{"compound": "fivefold-coordinated site on ScF3(100)", "system": "ligand transfer F* + Sn(acac)2 → acac* + SnF(acac), which hands acac to a top Sc atom (originally bonded to 5 F), cell area 1.62 nm²", "method": "HSE06-D3(BJ)//r2SCAN+rVV10", "remark": "not checked against measurements; the product has a lower form", "ΔE_rxn (separated reactants → separated products) [eV]": 0.33, "energy to desorb the gaseous product [eV]": 2.15}
{"compound": "amorphous In-Ga-Zn oxide (In:Ga:Zn = 3:2:1)", "system": "In atom (neighbours O at 2.14, 2.14, 2.15, 2.18 and 2.22 Å; nearest metal Ga at 3.03 Å; 2.02 Å from the defect) at an O vacancy (charge +2; the missing O was bonded to 3 In; nearest metals In at 2.0 Å, In at 2.3 Å, In at 2.4 Å, Ga at 3.1 Å and Ga at 3.4 Å)", "method": "HSE06 on r2SCAN geometries", "remark": "such values missed their lab check, which had only other elements; a learned potential made the glass", "¹¹⁵In quadrupole coupling C_Q (eQV_zz/h) [MHz]": 242, "EFG tensor asymmetry": 0.51}
{"compound": "hydroxylated (101) face of α-cristobalite (SiO2) bearing 4.9 Q³ silanols per nm²", "system": "etch step (*NH)SiF(CH3)2 + H2O(g) → *NH2 + SiF(CH3)2(OH)(g) (H2O breaking the last Si-N back bond), in-plane cell area of 1.63 nm²", "method": "RPBE//r2SCAN+rVV10", "remark": "r2SCAN+rVV10 missed its lab check on barriers", "activation barrier relative to the adsorbed reactants [eV]": 1.24, "transition-state energy minus the sum of the isolated reactant energies [eV]": 1.04, "E_a,rev (from adsorbed products) [eV]": 1.48}
{"compound": "hexagonal GaN", "system": "B_Ga-Al_Ga complex, charge +1, spin 1/2, about Cs symmetry, nucleus: N with 4 Ga at 1.95 Å, 2.98 Å from the atom with the most spin, mean of 2 alike", "method": "r2SCAN on HSE06 geometries", "remark": "in a test radical the isotropic part was over 25% off the all-electron value", "isotropic ¹⁴N hfcc [MHz]": 4.68, "¹⁴N dipolar HFCC A_dip (A∥ = A_iso + 2A_dip) [MHz]": 2.75}